Simulation summary

Q: What does r2SCAN+SOC give for a neutral Al-site vacancy (7-fold site) in orthorhombic Al$_{3}$Cu$_{2}$Sr in Cmcm (24-atom supercell, referenced to the pure elements) (remark: doubtful: it includes the strain energy of another functional's geometry)?
A: The defect formation energy is 1.86 eV.

Q: What does GGA-PBEsol give for monoclinic La$_{2}$NiO$_{6}$Pt in C2/m (remark: not the ground state)?
A: The largest spin moment on one atom is 1.435 μB.

Q: What does SG4 give for the tetragonal Au$_{2}$InZn$_{2}$ (100) surface in P4/mbm (thickness t = 3.9 Å) (remark: doubtful)?
A: The work function is 4.23 eV.

Task: estimate the HSE result for the monoclinic Br$_{4}$HgTl$_{2}$ (001) surface in C2/m (thickness t = 7.7 Å).
Answer: calculated band gap 3.49 eV

Task: estimate the HSEsol result for a neutral Ru vacancy (next to 4 Al and 4 Ti) in Ti2TaRu6Al3 in P-3m1 (36-atom cell).
Answer: density of states within about 0.4 eV of the Fermi level 0.359 states/eV per atom

Q: What does GGA-PBEsol give for rhombohedral AlOZr$_{6}$ in R-3?
A: The bulk modulus is 116 GPa.

Task: estimate the TASK result for the tetragonal AgSr$_{8}$ (101) surface in I4/mmm (thickness t = 8.4 Å) (remark: doubtful).
Answer: density of states within about 0.2 eV of the Fermi level 0.913 states/eV per atom

Task: estimate the r2SCAN+D3(BJ) result for monoclinic Hf$_{2}$Te$_{6}$Ti in C2/m.
Answer: lattice constant a 17.83 Å, lattice constant b 3.901 Å, lattice constant c 8.285 Å, density 7.086 g/cm³, mean distance to the nearest neighbour 2.824 Å and β of the conventional cell 107.9 °

Q: What does LDA give for the (001) surface of Ti4In2C in I41/amd (19.1 Å film)?
A: The density of states within about 0.2 eV of the Fermi level is 0.989 states/eV per atom.

Task: estimate the HSE result for monoclinic Cl$_{6}$Mg$_{2}$Mn in C2/m (remark: doubtful: it includes the strain energy of another functional's geometry).
Answer: energy of formation -1.87 eV/atom

Q: What does PET-OMAD-S (machine-learned potential) give for monoclinic Au$_{2}$GeSiY$_{2}$ in Cm?
A: The shear modulus (Hill average) is 47.38 GPa, the Young's modulus (Hill average) is 122.5 GPa, the highest zone-centre vibration of the computed cell is 320.4 cm⁻¹, the energy of mixing from YAuSi and YAuGe in the P63mc structure is 2.303 meV/atom, the Poisson's ratio (Hill average) is 0.292 and the longitudinal speed of sound in a polycrystal is 4.165 km/s.

Q: What does HSE give for the rhombohedral Au$_{3}$InSc$_{4}$ (11-20) surface in R-3m (thickness t = 12.0 Å)?
A: The density of states within about 0.2 eV of the Fermi level is 0.566 states/eV per atom.

Task: estimate the r²SCAN result for trigonal Al$_{3}$Ge$_{2}$NiY$_{3}$ in P31m.
Answer: lattice constant a 6.935 Å and lattice constant c 4.163 Å

Task: estimate the r²SCAN result for a neutral Ni-site vacancy (next to 12 Ni) in hexagonal CoNi$_{3}$ in P-6m2 (supercell size: 36 atoms).
Answer: mean outward shift of the defect site's first shell of neighbours -0.026 Å and largest shift of a host atom 0.032 Å

Q: What does vdW-DF-cx give for orthorhombic ordered ZrTe$_{0.5}$Se$_{0.5}$ in Pmc2$_{1}$?
A: The volume is 22.5 Å³/atom.

Q: What does LDA give for a neutral Zn interstitial in MgZnO2 in Pmc21 (32-atom cell)?
A: The calculated widest gap near the Fermi level is 1.006 eV and the calculated gap between filled and empty levels is 0.360 eV.
When Mg0.5Zn0.5O (alloy) is measured, the band gap is 4.5 eV (film).

Q: What does r²SCAN give for the (001) surface of CrPdAs in Pnma (7.5 Å film)?
A: The net moment is 1.11 μB/atom.

Task: estimate the WC result for the (110) surface of HfPd2Ag in P4/mmm (12.0 Å film) (remark: doubtful: it includes the strain energy of another functional's geometry).
Answer: surface energy 1.55 J/m2

Task: estimate the r²SCAN result for trigonal Cs$_{2}$H$_{6}$NiPd in P-3m1.
Answer: volume 16.8 Å³/atom

Q: What does r2SCAN-L give for TiMoW4PtAl in Pm?
A: The density of states within about 0.4 eV of the Fermi level is 0.898 states/eV per atom and the energy of mixing from TiMo5PtAl and TiW5PtAl in the Pmm2 structure is 0.464 meV/atom.

Q: What does r2SCAN+SOC give for Sn substituting for Hf in cubic CHfN$_{3}$Ti$_{3}$ in Pm-3m (1/4 substitution)?
A: The density of states within about 0.4 eV of the Fermi level is 0.379 states/eV per atom.

Q: What does r²SCAN give for the (010) surface of Zr2IrZn in P21/m (8.6 Å film)?
A: The work function is 3.94 eV.

Task: estimate the r²SCAN result for Br substituting for Te (4-fold site) in monoclinic Pd$_{3}$Te$_{4}$ in C2/m (1/16 substitution).
Answer: density of states within about 0.4 eV of the Fermi level 0.503 states/eV per atom

Task: estimate the r²SCAN result for As substituting for Co in Co2HfSi2 in I4/mmm (1 in 10).
Answer: density of states within about 0.4 eV of the Fermi level 0.516 states/eV per atom

Q: What does rev-vdW-DF2 give for a neutral Nb-on-Zr antisite (site 1 of 2) in Zr3Nb2N5 in C2/m (30-atom cell)?
A: The density of states within about 0.4 eV of the Fermi level is 0.321 states/eV per atom.

Task: estimate the MS1 result for the trigonal AlInLa$_{2}$Pd$_{4}$ (10-10) surface in P-3m1 (thickness t = 11.7 Å).
Answer: calculated band gap 0.00 eV

Q: What does LDA give for cubic I$_{6}$NbRb$_{2}$ in Fm-3m?
A: The density of states within about 0.4 eV of the Fermi level is 0.647 states/eV per atom.

Q: What does GGA-PBEsol give for the tetragonal ordered CdS$_{0.8}$Se$_{0.2}$ (100) surface in I-4 (thickness t = 13.9 Å)?
A: The electron affinity is 4.99 eV.

Task: estimate the MACE-MPA-0 (machine-learned potential) result for neutral antisite Co on the Ni sublattice (10-fold site) in monoclinic Co$_{4}$Ni$_{8}$Y in C2/m (26-atom supercell, referenced to the pure elements).
Answer: defect formation energy 0.08 eV

Task: estimate the optPBE-vdW result for Y5Sc3As4P4 in C2/m.
Answer: volume 22.4 Å³/atom

Q: What does r²SCAN give for the monoclinic HfLi$_{2}$Na$_{2}$O$_{4}$ (001) surface in C2/m (thickness t = 18.4 Å) (remark: doubtful: two programs disagree under PBEsol)?
A: The electron affinity is 0.77 eV.

Q: What does vdW-DF-cx give for Sb substituting for Si (next to 6 Ni and 2 Si) in monoclinic Ni$_{3}$PtSi$_{4}$ in P2$_{1}$/m (1/16 substitution)?
A: The density of states within about 0.4 eV of the Fermi level is 0.323 states/eV per atom.